Calculated properties

gaseous NbF3Cl2⁻ (doublet, anion of: dichlorotrifluoroniobium) was studied in ωB97X-D3(BJ), where its highest Hirshfeld spin population on one F atom equals 0.04 and its Hirshfeld spin population on each Cl atom equals 0.05.
Within LAK + Landauer transport, the C11b MoSi2(110) / about 10 Å of melt-quenched TiN / C11b MoSi2(110) junction (lowest total energy among 3 small samples, stack order bottom → top, close-packed rows aligned parallel) (remark: the same calculation in r2SCAN missed its lab check on sharp joins of pure metals; a learned potential made the glass; sensitive to the cell, as the crystal has few channels) is found to have a specific resistance of 20.5 fΩ m², a mean electron reflection probability of 68.3 % and a Landauer conductance per area of 0.03330 ×10¹⁵ S/m².